MoSi2 (I4/mmm), V on Mo's site, rich limits set by the pure elements or spontaneous vacancies, ignoring other compounds by PBEsol on r2SCAN geometries (remark: not checked against measurements; may not be converged with the cell's size) => solution energy (Mo-rich, V from bulk V) 0.15 eV, solution energy (Si-rich, V from bulk V) -1.65 eV
Ru-Al compound Ru₂Al₃ (#139), Re_Ru defect by optB86b-vdW on r2SCAN geometries (remark: not checked against measurements) => solution energy (against bulk Re and bulk Ru) 1.80 eV
niobium nitride (Nb₄N₃) (#139), Clᵢ defect, most stable position, Cl coordination: 6 Nb + 12 N, Cl source: Cl₂(g) by RPBE on rescaled r2SCAN geometries (remark: not checked against measurements) => solution energy (without zero-point energy) 3.09 eV, solution energy (with zero-point energy from r2SCAN) 3.12 eV
niobium (#229), Fᵢ defect, most favorable site, F 6-fold coordinated to Nb, μ_F referenced to HF consumed and H₂ formed by RPBE on rescaled r2SCAN geometries (remark: not checked against measurements) => solution energy (without zero-point energy) 1.30 eV, solution energy (with zero-point energy from r2SCAN) 1.25 eV
trinickel silicide (#221), Li_Ni defect by RPBE on r2SCAN geometries (remark: not checked against measurements) => solution energy (against bulk Li and bulk Ni) 0.27 eV
titanium nitride (#225), Gaᵢ defect by optB86b-vdW on r2SCAN geometries (remark: not checked against measurements) => solution energy (against bulk Ga) 10.32 eV
hafnium carbide (#225), Agᵢ defect by PBEsol on r2SCAN geometries (remark: not checked against measurements; it pushes an atom of C off its site) => solution energy (against bulk Ag) 8.08 eV
molybdenum mononitride (#62), Bi_N defect by RPBE on r2SCAN geometries (remark: not checked against measurements; the perfect host can distort, which makes this less sure) => solution energy (against bulk Bi and N2) 10.02 eV
Ti2AlC (P63/mmc), N trapped at a vacancy of Al, N next to 2 Al and 2 Ti, including the vacancy's formation, N taken from NH3 with release of H2, removed Al referred to the pure element by RPBE on rescaled r2SCAN geometries (remark: not checked against measurements) => solution energy (without zero-point energy) 2.60 eV, solution energy (with zero-point energy from r2SCAN) 2.18 eV
extra cobalt atom in phosphosilicate glass with a 1:8 P-to-Si ratio, charge state q = -1, electron chemical potential at midgap, average over the cells' most stable sites by r2SCAN meta-GGA (remark: not checked against measurements; the glass is a bond-switching model) => solution energy (against bulk Co) 3.68 eV, solution energy (against a free Co atom) -0.95 eV
extra iridium atom in phosphosilicate glass with a 1:8 P-to-Si ratio, charge state q = +3, electron chemical potential at midgap, average over the cells' most stable sites by r2SCAN meta-GGA (remark: not checked against measurements; the glass is a bond-switching model) => solution energy (against bulk Ir) 10.40 eV, solution energy (against a free Ir atom) 3.30 eV
ZrSi2 (Cmcm), interstitial Ir by r2SCAN meta-GGA (remark: not checked against measurements) => solution energy (against bulk Ir) -1.25 eV
TiTaN2 (I41/amd), Sb on N's site, an ordered alloy by optB86b-vdW on r2SCAN geometries (remark: not checked against measurements) => solution energy (against bulk Sb and N2) 10.14 eV
dititanium nitride (#136), Pdᵢ defect by PBEsol on r2SCAN geometries (remark: not checked against measurements) => solution energy (against bulk Pd) 3.72 eV
an extra Co atom in hydrogenated amorphous carbon (a-C:H) with 36% H, charge +1, Fermi level at mid-gap, mean over cells' lowest sites by DD-PBE0 on r2SCAN geometries (remark: not checked against measurements; the glass is a bond-switching model) => solution energy (against a free Co atom) -1.34 eV
rhodium silicide (#62), Sᵢ defect, preferred site, S with 1 Si and 3 Rh as neighbors, host Si displaced from regular lattice positions, H₂S as S source and H₂ as by-product by RPBE on rescaled r2SCAN geometries (remark: not checked against measurements) => solution energy (without zero-point energy) 3.95 eV, solution energy (with zero-point energy from r2SCAN) 3.90 eV
Rh atom dissolved interstitially in amorphous GeO₂, charge state q = -1, electron chemical potential at midgap, average over the cells' most stable sites by r2SCAN+rVV10 on r2SCAN geometries (remark: not checked against measurements; a learned potential made the glass) => solution energy (against bulk Rh) 3.53 eV, solution energy (against a free Rh atom) -2.26 eV
titanium aluminum nitride (TiAlN₂) (#141), Pd_Ti defect, atomically ordered alloy by PBEsol on r2SCAN geometries (remark: not checked against measurements) => solution energy (against bulk Pd and bulk Ti) 6.13 eV
Mg interstitial defect in hydrogenated a-C with 36 at.% H, charge state q = +2, electron chemical potential at midgap, average over the cells' most stable sites by HSE06 on r2SCAN geometries (remark: not checked against measurements; the glass is a bond-switching model) => solution energy (against a free Mg atom) 1.93 eV
tantalum nitride (Ta₄N₅) (#87), Au_Ta defect, chemical potentials bounded by the elemental phases or spontaneous vacancy formation, competing compounds not considered by PBEsol on r2SCAN geometries (remark: not checked against measurements) => solution energy (Ta-rich, Au from bulk Au) 6.76 eV, solution energy (N-rich, Au from bulk Au) 3.92 eV
NiSi2 (Fm-3m), interstitial Re by optB86b-vdW on r2SCAN geometries (remark: not checked against measurements) => solution energy (against bulk Re) 0.92 eV
titanium monosilicide (#62), Iᵢ defect, minimum-energy configuration, I uptake from I2 gas by PBEsol on rescaled r2SCAN geometries (remark: not checked against measurements; the lowest interstitial has a host atom off its site, which may take a high barrier to reach; in the undisturbed crystal it would dissolve less, bind to vacancies much more strongly and perhaps move faster; the small cell strains the interstitial, raising its energy) => solution energy (without zero-point energy) 7.38 eV, solution energy (with zero-point energy from r2SCAN) 7.40 eV
RhAl (Pm-3m), Sc on Rh's site by PBEsol on r2SCAN geometries (remark: not checked against measurements; may not be converged with the cell's size) => solution energy (against bulk Sc and bulk Rh) 2.38 eV
extra tungsten atom in organosilicate glass (SiCOH) in which every Si bears one methyl group, charge state q = +1, electron chemical potential at midgap, average over the cells' most stable sites by r2SCAN+rVV10 on r2SCAN geometries (remark: not checked against measurements; the glass is a bond-switching model) => solution energy (against bulk W) 5.52 eV, solution energy (against a free W atom) -2.83 eV
Ni2Si (Pnma), Al on Si's site by r2SCAN meta-GGA (remark: not checked against measurements) => solution energy (against bulk Al and bulk Si) -0.05 eV
ditantalum nitride (#162), Hf_Ta defect, chemical potentials bounded by the elemental phases or spontaneous vacancy formation, competing compounds not considered by RPBE on r2SCAN geometries (remark: not checked against measurements) => solution energy (Ta-rich, Hf from bulk Hf) -0.59 eV, solution energy (N-rich, Hf from bulk Hf) -1.77 eV
dimolybdenum carbide (#60), O trapped at a vacancy of C, O adjacent to 6 Mo, relative to the defect-free crystal and gas-phase O₂, pure C as reservoir for the removed C by r2SCAN+rVV10 on rescaled r2SCAN geometries (remark: not checked against measurements) => solution energy (without zero-point energy) -0.88 eV, solution energy (with zero-point energy from r2SCAN) -0.86 eV
scandium trialuminide (#221), Sb_Sc defect, chemical potentials bounded by the elemental phases or spontaneous vacancy formation, competing compounds not considered by PBEsol on r2SCAN geometries (remark: not checked against measurements) => solution energy (Al-rich, Sb from bulk Sb) 2.12 eV, solution energy (Sc-rich, Sb from bulk Sb) 4.01 eV
TiC (Fm-3m), Li on Ti's site, rich limits set by the pure elements or spontaneous vacancies, ignoring other compounds by RPBE on r2SCAN geometries (remark: not checked against measurements) => solution energy (Ti-rich, Li from bulk Li) 4.11 eV, solution energy (C-rich, Li from bulk Li) 3.61 eV
Ir-Al compound IrAl (#221), Nb_Ir defect by RPBE on r2SCAN geometries (remark: not checked against measurements) => solution energy (against bulk Nb and bulk Ir) 2.07 eV
Au atom dissolved interstitially in amorphous Al₂O₃, charge state q = +2, electron chemical potential at midgap, average over the cells' most stable sites by DD-PBE0 on r2SCAN geometries (remark: not checked against measurements; a learned potential made the glass) => solution energy (against a free Au atom) 0.98 eV
an extra Mg atom in amorphous Si4O5N2, charge +1, Fermi level at mid-gap, mean over cells' lowest sites by PBEsol on r2SCAN geometries (remark: not checked against measurements; a learned potential made the glass) => solution energy (against bulk Mg) 0.36 eV, solution energy (against a free Mg atom) -1.36 eV